crystal & case & functional & remark & binding energy (positive if bound) relative to 2 separate atoms of interstitial H 5.5 Å into the Si (Fermi level at mid-gap of Si) [eV] \\
\hline
Si vacancy containing 2 H atoms close to the interface between Si$_{4}$O$_{5}$N$_{2}$ and the underlying Si(001) & d$_{int}$ = 3.4 Å (in Si, from interface #1) & HSE06 & one site in one model; a nearby site is lower; a lower state of another sort isn't counted; a broken-symmetry spin state; not checked against measurements & 4.51 \\